First-principles data

Task: estimate the r2SCAN-D4/SMD//B3LYP-D4 result for the aqueous VO(OH)2-OVO(OH)2 + H2O2 reaction (V–O cleaved, etchant O–O bond preserved, V2O5 cluster model) (3 further explicit waters, etchant at 1 mol/L, a path on which the metal first binds the new group) (remark: this method missed its lab check; the change with temperature is unreliable; the metal has fewer neighbors than in many solids, so may react far more easily than its film; the metal may hold too few waters; ωB97M-V's barriers on metals are below measured ones; forms with a further bridge, which can be much lower, were left out).
Answer: log10 of the Eyring rate per bond in s⁻¹ (80 °C, 1 mol/L of etchant) 5.7

Task: estimate the ωB97M-V/C-PCM//B3LYP-D4 result for NH2O⁻-mediated Si–Ge bond scission in the SiGe model cluster SiH2(OH)-GeH3 in water (3 further explicit waters, etchant at 1 mol/L, associative path) (remark: this method missed its lab check; the change with temperature is unreliable; ωB97M-V's barriers for Ge and SiGe are far above those from measured etch rates).
Answer: log10 of the Eyring rate per bond in s⁻¹ (80 °C, 1 mol/L of etchant) 7.1

Q: What does LC-ωPBE-D3(BJ)/SMD//B3LYP-D4 give for acetolysis of the Si-N bond of the silicon nitride cluster model SiF3-N(SiH3)2 by acetic acid in aqueous solution (3 further explicit waters, etchant at 1 mol/L, associative path) (remark: this method missed its lab check; the change with temperature is unreliable; another of the molecules may react from a side branch more easily; ωB97M-V's Si-N barriers are far below those from measured etch rates)?
A: The log10 of the Eyring rate per bond in s⁻¹ (80 °C, 1 mol/L of etchant) is 5.1.

Task: estimate the ωB97M-V/C-PCM//B3LYP-D4 result for the aqueous cleavage of the Si-Si bond of SiF3-SiH2PH2 (a cluster model of phosphorus-doped silicon) by water (3 further explicit waters, in pure water, associative path) (remark: this method missed its lab check; the change with temperature is unreliable).
Answer: log10 of the Eyring rate per bond in s⁻¹ (80 °C, in pure water) -3.5 and log10 of the Eyring rate per bond in s⁻¹ (160 °C, in pure water) -2.0

Task: estimate the r2SCAN-D4/SMD//B3LYP-D4 result for the cleavage of the Ti–O bond by HF in water for the Ti(OH)F2-OTi(OH)3 cluster model of TiO2 (3 further explicit waters, etchant at 1 mol/L, a path on which the metal first binds the new group) (remark: this method missed its lab check; the change with temperature is unreliable; rough, as its top isn't a saddle; the metal has fewer neighbors than in many solids, so may react far more easily than its film; the metal may hold too few waters; ωB97M-V's barriers on metals are below measured ones; forms with a further bridge, which can be much lower, were left out).
Answer: log10 of the Eyring rate per bond in s⁻¹ (80 °C, 1 mol/L of etchant) 1.9

Task: estimate the LC-ωPBE-D3(BJ)/SMD//B3LYP-D4 result for the cleavage of the Zr–O bond by HF in water for the Zr(OH)3-OZr(OH)3 cluster model of ZrO2 (1 further explicit water, etchant at 1 mol/L, a path on which the metal first binds the new group) (remark: this method missed its lab check; the change with temperature is unreliable; rough, as its top isn't a saddle; the metal has fewer neighbors than in many solids, so may react far more easily than its film; the metal may hold too few waters; ωB97M-V's barriers on metals are below measured ones; forms with a further bridge, which can be much lower, were left out).
Answer: log10 of the Eyring rate per bond in s⁻¹ (80 °C, 1 mol/L of etchant) 5.2

Task: estimate the ωB97M-V/C-PCM//B3LYP-D4 result for the aqueous cleavage of the Si-Si bond of SiH2(OH)-SiH3 (a cluster model of silicon) by OH⁻ with N(CH3)4⁺ (3 further explicit waters, etchant at 1 mol/L, its parts already together, associative path) (remark: this method missed its lab check; the change with temperature is unreliable).
Answer: log10 of the Eyring rate per bond in s⁻¹ (80 °C, 1 mol/L of preassociated etchant) 5.3

Q: What does LC-ωPBE-D3(BJ)/SMD//B3LYP-D4 give for the Si-Si bond oxidation of Si(OH)3-Si(GeH3)3 (SiGe cluster model) by peracetic acid in aqueous solution (3 further explicit waters, etchant at 1 mol/L, multistep oxidation) (remark: this method missed its lab check; the change with temperature is unreliable)?
A: The log10 of the Eyring rate per bond in s⁻¹ (80 °C, 1 mol/L of etchant) is -1.6.

Task: estimate the LC-ωPBE-D3(BJ)/SMD//B3LYP-D4 result for the cleavage of the Cd–Se bond by H3PO4 in water for the Cd(OH)(H2O)2-SeH cluster model of CdSe (3 further explicit waters, etchant at 1 mol/L, direct path with no adduct) (remark: this method missed its lab check; the change with temperature is unreliable; the metal has fewer neighbors than in many solids, so may react far more easily than its film; the metal may hold too few waters; ωB97M-V's barriers on metals are below measured ones).
Answer: log10 of the Eyring rate per bond in s⁻¹ (80 °C, 1 mol/L of etchant) 6.0 and log10 of the Eyring rate per bond in s⁻¹ (160 °C, 1 mol/L of etchant) 7.5

Q: What does ωB97M-V/C-PCM//B3LYP-D4 give for the aqueous silicon oxynitride etch step in which water breaks the Si-O bond of the model cluster Si(NH2)2(OH)-OSiH3 with the help of NH3 (3 further explicit waters, etchant at 1 mol/L, associative path) (remark: this method missed its lab check; the change with temperature is unreliable; probably overstates the barrier, as another protonated group would leave first)?
A: The log10 of the Eyring rate per bond in s⁻¹ (80 °C, 1 mol/L of etchant) is 0.3.

Q: What does ωB97M-V/C-PCM//B3LYP-D4 give for the water-only wet step that hydrolyses the Si-O bond of SiF3-OSi(CH3)3 (silylated oxide or low-k film cluster model) (3 further explicit waters, in pure water, associative path) (remark: this method missed its lab check; the change with temperature is unreliable)?
A: The log10 of the Eyring rate per bond in s⁻¹ (80 °C, in pure water) is 4.6 and the log10 of the Eyring rate per bond in s⁻¹ (160 °C, in pure water) is 4.5.

Task: estimate the PBE0-D3(BJ)/SMD//B3LYP-D4 result for HF-induced splitting of Ti(OH)3-OTi(OH)3 (TiO2 model cluster) at its Ti–O bond with H3O⁺ as co-reactant under aqueous conditions (3 further explicit waters, etchant at 1 mol/L, its parts already together, a path on which the metal first binds the new group) (remark: this method missed its lab check; the change with temperature is unreliable; rough, as its top isn't a saddle; the metal has fewer neighbors than in many solids, so may react far more easily than its film; the metal may hold too few waters; ωB97M-V's barriers on metals are below measured ones; forms with a further bridge, which can be much lower, were left out).
Answer: log10 of the Eyring rate per bond in s⁻¹ (80 °C, 1 mol/L of preassociated etchant) 4.7

Q: What does PBE0-D3(BJ)/SMD//B3LYP-D4 give for aqueous-phase Sn–N bond scission by F⁻ in the model cluster SnF3-NHSn(OH)3 for the oxidised surface of tin nitride (3 further explicit waters, etchant at 1 mol/L, a path on which the metal first binds the new group) (remark: this method missed its lab check; the change with temperature is unreliable; a lower path may exist; the metal has fewer neighbors than in many solids, so may react far more easily than its film; the metal may hold too few waters; ωB97M-V's barriers on metals are below measured ones; forms with a further bridge, which can be much lower, were left out)?
A: The log10 of the Eyring rate per bond in s⁻¹ (80 °C, 1 mol/L of etchant) is -3.6.

Task: estimate the r2SCAN-D4/SMD//B3LYP-D4 result for the cleavage of the Si–N bond of the silicon nitride cluster model Si(OH)3-NHSiH3 by H3PO4 in aqueous solution (6 further explicit waters, etchant at 1 mol/L, associative path) (remark: this method missed its lab check; the change with temperature is unreliable; ωB97M-V's Si-N barriers are far below those from measured etch rates).
Answer: log10 of the Eyring rate per bond in s⁻¹ (80 °C, 1 mol/L of etchant) 6.2 and log10 of the Eyring rate per bond in s⁻¹ (160 °C, 1 mol/L of etchant) 5.4

Task: estimate the PBE0-D3(BJ)/SMD//B3LYP-D4 result for wet-etch cleavage of the Si–Sb linkage in Si(OH)3–SbH2 by OH⁻ in aqueous solution, a cluster model for antimony-doped silicon (3 further explicit waters, etchant at 1 mol/L, associative path) (remark: this method missed its lab check; the change with temperature is unreliable).
Answer: log10 of the Eyring rate per bond in s⁻¹ (80 °C, 1 mol/L of etchant) 4.1

Q: What does DLPNO-CCSD(T)/CBS//B3LYP-D4 plus ωB97M-V/SMD solvation give for aqueous Si-N scission of Si(NH2)2(OH)-NH2 (SiN cluster model) by 2 HF (3 further explicit waters, etchant at 1 mol/L, its parts already together, associative path) (remark: this method missed its lab check; the change with temperature is unreliable; ωB97M-V's Si-N barriers are far below those from measured etch rates)?
A: The log10 of the Eyring rate per bond in s⁻¹ (80 °C, 1 mol/L of preassociated etchant) is 5.2.

Q: What does DLPNO-CCSD(T)/CBS//B3LYP-D4 plus ωB97M-V/SMD solvation give for the aqueous oxidation of the Si-Si bond of SiH(OH)2-SiH3 (a cluster model of silicon) by H2O2 with HCl (3 further explicit waters, etchant at 1 mol/L, its parts already together, multistep oxidation) (remark: this method missed its lab check; the change with temperature is unreliable)?
A: The log10 of the Eyring rate per bond in s⁻¹ (80 °C, 1 mol/L of preassociated etchant) is -0.7.

Task: estimate the ωB97M-V/C-PCM//B3LYP-D4 result for OH⁻-mediated Si–O bond scission in the SiO2 model cluster Si(OH)3-OSi(OSiH3)3 in water (3 further explicit waters, etchant at 1 mol/L, associative path) (remark: this method missed its lab check; the change with temperature is unreliable).
Answer: log10 of the Eyring rate per bond in s⁻¹ (80 °C, 1 mol/L of etchant) 6.7

Task: estimate the LC-ωPBE-D3(BJ)/SMD//B3LYP-D4 result for Si-Si oxidation in Si(SiH3)(SnH3)(OH)-SiH3 (SiGeSn model cluster) by H2O2(aq) (3 further explicit waters, etchant at 1 mol/L, multistep oxidation) (remark: this method missed its lab check; the change with temperature is unreliable).
Answer: log10 of the Eyring rate per bond in s⁻¹ (80 °C, 1 mol/L of etchant) -9.3

Q: What does r2SCAN-D4/SMD//B3LYP-D4 give for the aqueous cleavage of the Hf-N bond of HfF3-NH2 (a cluster model of the oxidised surface of a nitride of Hf) by water (3 further explicit waters, in pure water, hydrolysis) (remark: this method missed its lab check; the change with temperature is unreliable; the metal has fewer neighbors than in many solids, so may react far more easily than its film; the metal may hold too few waters; ωB97M-V's barriers on metals are below measured ones)?
A: The log10 of the Eyring rate per bond in s⁻¹ (80 °C, in pure water) is 6.2 and the log10 of the Eyring rate per bond in s⁻¹ (160 °C, in pure water) is 7.4.

Q: What does r2SCAN-D4/SMD//B3LYP-D4 give for the aqueous cleavage of the Si-N bond of Si(OH)F2-NHSiH3 (a cluster model of silicon nitride) by two HF (3 further explicit waters, etchant at 1 mol/L, its parts already together, associative path) (remark: this method missed its lab check; the change with temperature is unreliable; ωB97M-V's Si-N barriers are far below those from measured etch rates)?
A: The log10 of the Eyring rate per bond in s⁻¹ (80 °C, 1 mol/L of preassociated etchant) is 6.3.

Q: What does ωB97M-V/C-PCM//B3LYP-D4 give for aqueous Ge–Si hydrolysis (cluster: Ge(OH)3-SiH3, model for: SiGe, reagent: H2O, assisting species: H3PO4) (3 further explicit waters, etchant at 1 mol/L, direct path with no adduct) (remark: this method missed its lab check; the change with temperature is unreliable; ωB97M-V's barriers for Ge and SiGe are far above those from measured etch rates)?
A: The log10 of the Eyring rate per bond in s⁻¹ (80 °C, 1 mol/L of etchant) is -17.1 and the log10 of the Eyring rate per bond in s⁻¹ (160 °C, 1 mol/L of etchant) is -13.4.

Task: estimate the ωB97M-V/C-PCM//B3LYP-D4 result for the OH⁻/N(CH3)4⁺ etching of the Si-H bond of the Si(GeH3)3-H cluster (model for SiGe) in water (3 further explicit waters, etchant at 1 mol/L, its parts already together, associative path) (remark: this method missed its lab check; the change with temperature is unreliable).
Answer: log10 of the Eyring rate per bond in s⁻¹ (80 °C, 1 mol/L of preassociated etchant) -1.3

Task: estimate the r2SCAN-D4/SMD//B3LYP-D4 result for the aqueous cleavage of the Si-N bond of Si(OPO(OH)2)(OH)2-NHSiH3 (a cluster model of nitride in phosphoric acid) by HF with HCl (3 further explicit waters, etchant at 1 mol/L, its parts already together, associative path) (remark: this method missed its lab check; the change with temperature is unreliable; ωB97M-V's Si-N barriers are far below those from measured etch rates).
Answer: log10 of the Eyring rate per bond in s⁻¹ (80 °C, 1 mol/L of preassociated etchant) 10.0

Task: estimate the LC-ωPBE-D3(BJ)/SMD//B3LYP-D4 result for cleavage of the Si–O bond of a SiF2-O unit in the ring cluster SiF2O(SiH2O)3 (modelling SiO2) by H3PO4 in aqueous solution (3 further explicit waters, etchant at 1 mol/L, associative path) (remark: this method missed its lab check; the change with temperature is unreliable).
Answer: log10 of the Eyring rate per bond in s⁻¹ (80 °C, 1 mol/L of etchant) 2.4 and log10 of the Eyring rate per bond in s⁻¹ (160 °C, 1 mol/L of etchant) 2.3

Task: estimate the r2SCAN-D4/SMD//B3LYP-D4 result for the aqueous cleavage of the Si-Ge bond of SiH(GeH3)(OH)-GeH3 (a cluster model of SiGe) by NH2O⁻ (3 further explicit waters, etchant at 1 mol/L, associative path) (remark: this method missed its lab check; the change with temperature is unreliable; ωB97M-V's barriers for Ge and SiGe are far above those from measured etch rates).
Answer: log10 of the Eyring rate per bond in s⁻¹ (80 °C, 1 mol/L of etchant) 7.2

Task: estimate the LC-ωPBE-D3(BJ)/SMD//B3LYP-D4 result for the aqueous oxidation of the Si-Ge bond of Si(OH)2-Ge on an edge of a ten-atom cage cut from silicon and capped with H, as on a (100) face, with Si elsewhere (a cluster model of SiGe) by HO2⁻ (3 further explicit waters, etchant at 1 mol/L, multistep oxidation) (remark: this method missed its lab check; the change with temperature is unreliable; ωB97M-V's barriers for Ge and SiGe are far above those from measured etch rates).
Answer: log10 of the Eyring rate per bond in s⁻¹ (80 °C, 1 mol/L of etchant) 4.6

Task: estimate the PBE0-D3(BJ)/SMD//B3LYP-D4 result for the cleavage of the In–O bond by H3PO4 in water for the In(OH)2(H2O)-OIn(OH)2(H2O) cluster model of In2O3 (3 further explicit waters, etchant at 1 mol/L, a path on which the metal first binds the new group) (remark: this method missed its lab check; the change with temperature is unreliable; the metal has fewer neighbors than in many solids, so may react far more easily than its film; the metal may hold too few waters; ωB97M-V's barriers on metals are below measured ones; forms with a further bridge, which can be much lower, were left out).
Answer: log10 of the Eyring rate per bond in s⁻¹ (80 °C, 1 mol/L of etchant) 5.9 and log10 of the Eyring rate per bond in s⁻¹ (160 °C, 1 mol/L of etchant) 7.2

Task: estimate the LC-ωPBE-D3(BJ)/SMD//B3LYP-D4 result for the cleavage of the Si–O bond by HF in water for the SiF3-OSi(OH)3 cluster model of SiO2 (6 further explicit waters, etchant at 1 mol/L, associative path) (remark: this method missed its lab check; the change with temperature is unreliable).
Answer: log10 of the Eyring rate per bond in s⁻¹ (80 °C, 1 mol/L of etchant) 6.6

Task: estimate the PBE0-D3(BJ)/SMD//B3LYP-D4 result for the Si(GeH3)(OH)2-GeH3 + H2O2 reaction in water (Si–Ge bond oxidation, cluster model of SiGe) (4 further explicit waters, etchant at 1 mol/L, multistep oxidation) (remark: this method missed its lab check; the change with temperature is unreliable; ωB97M-V's barriers for Ge and SiGe are far above those from measured etch rates).
Answer: log10 of the Eyring rate per bond in s⁻¹ (80 °C, 1 mol/L of etchant) 1.5

Q: What does ωB97M-V/C-PCM//B3LYP-D4 give for the cleavage of the Si–N bond of the silicon nitride cluster model Si(NH2)3-NH2 by NH3 in aqueous solution (3 further explicit waters, etchant at 1 mol/L, associative path) (remark: this method missed its lab check; the change with temperature is unreliable; ωB97M-V's Si-N barriers are far below those from measured etch rates)?
A: The log10 of the Eyring rate per bond in s⁻¹ (80 °C, 1 mol/L of etchant) is -1.9.

Q: What does r2SCAN-D4/SMD//B3LYP-D4 give for the aqueous cleavage of the Si-H bond of Si(OH)-H on an edge of a ten-atom cage cut from silicon and capped with H, as on a (100) face (a cluster model of silicon) by F⁻ with NH4⁺ (3 further explicit waters, etchant at 1 mol/L, its parts already together, associative path) (remark: this method missed its lab check; the change with temperature is unreliable)?
A: The log10 of the Eyring rate per bond in s⁻¹ (80 °C, 1 mol/L of preassociated etchant) is 2.9.